First-principles data

Q: What does ωB97M-V/SMD//B3LYP-D4 with no outer waters give for the triply charged cation [Co(NH3)5(H2O)]³⁺ in water (singlet state, octahedral geometry)?
A: The lowest Wiberg bond order from Co to ammonia is 0.40, the highest Wiberg bond order from Co to ammonia is 0.48 and the Wiberg bond order from Co to water is 0.26.